Within r²SCAN+SOC, the point defect Zr_W (site 2 of 2) in HfW3C4 (space group P-1) (1 in every 12 substituted) (remark: doubtful: the cells may differ in a second way, such as a distortion that only some of them made, so their differences needn't come from the stated change) is found to have a density of electronic states g(E) within roughly 0.4 eV on either side of the Fermi level of 0.278 states/eV per atom.
Sr2Pd3P3 (space group Immm) was studied in r²SCAN+D3(BJ), where its density of electronic states g(E) within roughly 0.4 eV on either side of the Fermi level equals 0.343 states/eV per atom.
The point defect P_As in YZrAs (space group P4/nmm) (1 in every 8 substituted) was studied in HSE, where its density of electronic states g(E) within roughly 0.4 eV on either side of the Fermi level equals 0.610 states/eV per atom.
Within vdW-DF-cx, Ti10B3C3Si4 (space group P2/m) is found to have a density of electronic states g(E) within roughly 0.4 eV on either side of the Fermi level of 0.341 states/eV per atom.
Within HSE, Sc7BiTe2Se2 (space group P1) (large pair separation) is found to have a density of electronic states g(E) within roughly 0.4 eV on either side of the Fermi level of 0.611 states/eV per atom.
The point defect Ni_Ir in TiIrPdCu (space group F-43m) (1 in every 8 substituted) was studied in optPBE-vdW, where its density of electronic states g(E) within roughly 0.4 eV on either side of the Fermi level equals 0.457 states/eV per atom.
In2BiSb3 (space group P-6m2) was studied in DFT-LDA, where its density of electronic states g(E) within roughly 0.4 eV on either side of the Fermi level equals 0.532 states/eV per atom.
RuAgO4 (space group C2/c) was studied in r²SCAN+rVV10, where its density of electronic states g(E) within roughly 0.4 eV on either side of the Fermi level equals 0.493 states/eV per atom.
Within HSE, the neutral point defect V_O in Lu5Ge3O (space group P63/mcm) (cell size N_atoms = 36) is found to have a density of electronic states g(E) within roughly 0.4 eV on either side of the Fermi level of 0.290 states/eV per atom.
Within GGA-PBEsol, Sr substituting for Ba in Ba4Zn4N (space group I4/mmm) (1 in 16) is found to have a density of electronic states g(E) within roughly 0.4 eV on either side of the Fermi level of 0.696 states/eV per atom.
The point defect Ge_Al in LaGaAl (space group P63/mmc) (1 in every 8 substituted) was studied in BEEF-vdW, where its density of electronic states g(E) within roughly 0.4 eV on either side of the Fermi level equals 0.590 states/eV per atom.
Within OFR2, ordered Hf0.75Zr0.25C (space group P4/mmm) is found to have a density of electronic states g(E) within roughly 0.4 eV on either side of the Fermi level of 0.140 states/eV per atom.
CoRh2S4 (space group Fd-3m) was studied in HSE, where its density of electronic states g(E) within roughly 0.4 eV on either side of the Fermi level equals 0.497 states/eV per atom.
Within GGA-PBEsol, the point defect Mo_Au in Ni2AuSn4 (space group R-3m) (1 in every 4 substituted) is found to have a density of electronic states g(E) within roughly 0.4 eV on either side of the Fermi level of 0.435 states/eV per atom.
The point defect Pb_Al in TiAl2 (space group I4/mmm) (1 in every 18 substituted) was studied in TM, where its density of electronic states g(E) within roughly 0.4 eV on either side of the Fermi level equals 0.609 states/eV per atom.
The point defect H_C (4-fold site) in Al8C3N4 (space group R-3m) (1 in every 9 substituted) was studied in GGA-PBEsol, where its density of electronic states g(E) within roughly 0.4 eV on either side of the Fermi level equals 0.046 states/eV per atom.
Ba4CaInAl5 (space group P-6m2) was studied in r²SCAN+SOC, where its density of electronic states g(E) within roughly 0.4 eV on either side of the Fermi level equals 0.552 states/eV per atom.
Within r²SCAN+rVV10, the point defect Pb_Ga in Sr4GaSi3 (space group Pmm2) (1 in every 4 substituted) (remark: doubtful: the average over energy may be far from the value at the Fermi level itself, and can even change the other way) is found to have a density of electronic states g(E) within roughly 0.4 eV on either side of the Fermi level of 0.310 states/eV per atom.
A neutral N interstitial in YRh5SnP2 (space group P4/mmm) (36-atom cell) was studied in r²SCAN, where its density of electronic states g(E) within roughly 0.4 eV on either side of the Fermi level equals 0.390 states/eV per atom.
Within r²SCAN+SOC, the neutral point defect Pd_Mg in Mg2Sc3Pd3 (space group P63/mcm) (cell size N_atoms = 32) is found to have a density of electronic states g(E) within roughly 0.4 eV on either side of the Fermi level of 0.716 states/eV per atom.
The point defect Ga_Hg in HgGeSe (space group P3m1) (doped with 25% gallium) was studied in GGA-PBEsol, where its density of electronic states g(E) within roughly 0.4 eV on either side of the Fermi level equals 0.299 states/eV per atom.
Zn2Au10Ga9Sb9 (space group Cm) (middle dopant pair) was studied in r²SCAN, where its density of electronic states g(E) within roughly 0.4 eV on either side of the Fermi level equals 0.346 states/eV per atom.
Within r²SCAN+SOC, YRhPt (space group Imma) is found to have a density of electronic states g(E) within roughly 0.4 eV on either side of the Fermi level of 0.698 states/eV per atom.
The point defect Al_Ir in post-perovskite CaIrO3 (1 in every 6 substituted) was studied in HSE, where its density of electronic states g(E) within roughly 0.4 eV on either side of the Fermi level equals 0.202 states/eV per atom.